{"formula": "TaMoCN", "sg": "No. 187", "xc": "revTPSS", "density of states within about 0.4 eV of the Fermi energy [states/eV per atom]": 0.427}
{"formula": "Sn2Si3", "sg": "No. 12", "case": "Sb_Sn center (next to 1 Si and 3 Sn), 1 of 12 replaced", "xc": "PET-MAD-S 1.6 (machine-learned potential)", "substitution energy E_sub [eV]": 0.1}
{"formula": "beta-silicon nitride", "case": "H_i⁰ center, silicon-rich, 28 atoms/cell", "xc": "LDA", "remark": "doubtful: it includes the strain energy of another functional's geometry", "E_f [eV]": 3.2}
{"formula": "ZrTa4C5(100) surface", "sg": "No. 12", "case": "18.3 Å slab", "xc": "r2SCAN", "computed E_g [eV]": 0.0}